Simulation summary

compound	space group	method	net moment [μB per atom]
Li8PuS6	R-3	r²SCAN	0.3
rubidium plutonium titanium chloride (RbPuTiCl₆)	C2/c, #15	r²SCAN+U+rVV10	0.8
Y2MnNi2	Immm	r²SCAN	0.0
Mo-Ni-Ga compound MoNi₁₄Ga	P4/mmm, #123	r²SCAN	0.4